formula  space group  theory  states at the Fermi level per eV per atom of its element (Ba 5d)  states at the Fermi level per eV per atom of its element (Ag 4d)  states at the Fermi level per eV per atom of its element (In 5s)  states at the Fermi level per eV per atom of its element (In 5p)  states at the Fermi level per eV per atom of its element (Ga 4s)  states at the Fermi level per eV per atom of its element (Ga 4p)
Ba2Ag4In3Ga  P-4m2  r²SCAN  0.80  0.070  0.056  0.98  0.056  0.82